Calculated properties

| Formula | Symmetry | System | Functional | Remark | Result |
|---|---|---|---|---|---|
| HfIrNi | P21/m | - | PET-OMat-S (machine-learned potential) | - | volume 15.8 Å³/atom |
| V$_6$Au | - | (10$\bar{1}$0) slab, film thickness ~10 Å, {541}-oriented with respect to the parent cubic axes | DFT (PBEsol) | - | work function 4.35 eV |
| NbW$_3$Se$_7$Te | P3m1 | - | rMS-RPBEl | - | density of states within about 0.4 eV of the Fermi level 0.284 states/eV per atom |
| FePdNi$_6$ | P$\bar{6}$m2 | neutral iron-on-nickel antisite defect (Fe$_\text{Ni}$) (site 1 of 2), cell size N$_{atoms}$ = 24 | DFT (PBEsol) | - | mean outward shift of the defect site's first shell of neighbours 0.001 Å; largest shift of a host atom 0.021 Å |
| RbF2 | I4/mmm | Cs substituting for Rb, 1 in 8 | r²SCAN+D3(BJ)+SOC | - | density of states within about 0.4 eV of the Fermi level 0.742 states/eV per atom |
| La2Rh2Bi | P4/mbm | - | DFT (PBEsol) | - | lattice constant a 7.683 Å; lattice constant c 3.900 Å; density 9.990 g/cm³; mean distance to the nearest neighbour 2.895 Å; shortest distance between two atoms 2.844 Å |
| ZnTeMoO6 | P21212 | sheet, 1 layer | HSE06+D3 | - | electron affinity 4.40 eV |
| CaLa$_2$Zn(110) slab | P4mm | film thickness 10.3 Å | HSE06 hybrid DFT | doubtful: it includes the strain energy of another functional's geometry | surface energy 0.66 J/m2 |
| Mg$_2$CdZn$_2$Te$_5$ | I$\bar{4}$m2 | copper replacing magnesium (Cu$_\text{Mg}$), 1 in every 10 substituted | HSE06 hybrid DFT | - | computed widest gap near the Fermi level 2.093 eV; computed gap between filled and empty levels 0.000 eV |
| ZrReSe4 | P-1 | neutral Re vacancy, 36-atom cell | HSE06+D3(BJ) | - | density of states within about 0.4 eV of the Fermi level 0.295 states/eV per atom |
| MoCo$_3$Al$_2$(101) slab | P4/mmm | film thickness 5.2 Å | HSE06 hybrid DFT | doubtful | work function 4.03 eV |
| chalcopyrite ZnSnP$_2$ | I$\bar{4}$2d | cobalt replacing zinc (Co$_\text{Zn}$), x_Co = 12.5% | r2SCAN meta-GGA | - | lattice constant a 5.639 Å; lattice constant c 11.28 Å; mean distance from the doped site to its 4 nearest neighbours 2.296 Å; change in volume per atom -0.694 % |
| Mn12Ge5 | R32 | - | r2SCAN meta-GGA | - | density of states within about 0.4 eV of the Fermi level 0.675 states/eV per atom; spin polarisation near the Fermi level -47.82 %; largest spin moment on one atom 3.800 μB |
| Ba$_9$In$_4$ | P$\bar{1}$ | neutral indium vacancy defect (Vac$_\text{In}$), cell size N$_{atoms}$ = 26 | r²SCAN+SOC | - | density of states within about 0.4 eV of the Fermi level 1.055 states/eV per atom |
| La$_8$Ir$_3$ | R$\bar{3}$ | - | MACE-MPA-0 (machine-learned potential) | - | shear modulus (Hill average) 9.42 GPa; Young's modulus (Hill average) 25.36 GPa; elastic constant C11 32.93 GPa; elastic constant C12 19.35 GPa; elastic constant C13 22.70 GPa; elastic constant C33 68.62 GPa |
| WC-type TaN | - | palladium replacing tantalum (Pd$_\text{Ta}$), 1 in every 18 substituted | DFT (PBEsol) | - | substitution energy 4.04 eV |
| Cs$_2$Mo$_3$As$_3$ | P$\bar{6}$m2 | lead replacing arsenic (Pb$_\text{As}$) (site 2 of 2), 1 in every 12 substituted | r²SCAN+rVV10+SOC | - | density of states within about 0.4 eV of the Fermi level 0.492 states/eV per atom |
| MnSb$_2$(001) slab | Pa$\bar{3}$ | film thickness 9.7 Å | HSE06 hybrid DFT | doubtful: it includes the strain energy of another functional's geometry | surface energy 0.75 J/m2 |
| Mo$_2$Ir$_3$Co$_3$ | P$\bar{6}$m2 | rhenium replacing molybdenum (Re$_\text{Mo}$) (site 1 of 2), 1 in every 6 substituted | HSE06 hybrid DFT | - | density of states within about 0.4 eV of the Fermi level 0.360 states/eV per atom; spin polarisation near the Fermi level 2.01 %; net spin moment of the cell 13.72 μB; largest spin moment on one atom 1.929 μB |
| D019 WCo$_3$ | P6$_3$/mmc | - | r2SCAN meta-GGA | - | density of states within about 0.4 eV of the Fermi level 0.599 states/eV per atom; spin polarisation near the Fermi level -1.53 %; largest spin moment on one atom 0.753 μB |
| Hf$_3$PtSe$_8$ | P$\bar{3}$m1 | neutral selenium vacancy defect (Vac$_\text{Se}$) (site 4 of 4), 36-atom supercell, elemental reference states | rVV10 | - | formation energy 3.53 eV |
| CdHg$_4$Se$_3$Te$_2$ | C2 | chlorine replacing selenium (Cl$_\text{Se}$) (site 1 of 3), 1 in every 9 substituted | HSE06 hybrid DFT | - | computed gap between filled and empty levels 0.000 eV |
| Hf$_4$FeSi(101) slab | P4/mcc | film thickness 4.1 Å | r²SCAN+rVV10 | - | work function 3.82 eV |
| Mg$_2$CuAl(0001) slab | P6$_3$/mmc | film thickness 12.6 Å | vdW-DF | - | work function 2.38 eV |